DFT results

Q: What does HSE06 (relaxed in HSE06) give for V_O defect in amorphous InGaZnO4 (168-atom sample no. 6, Fermi level at the conduction band minimum, against ½O2) (remark: a learned potential made the glass; not checked against measurements)?
A: The sum of the lowest formation energy and the long-range migration barrier, charge +2 is 3.66 eV.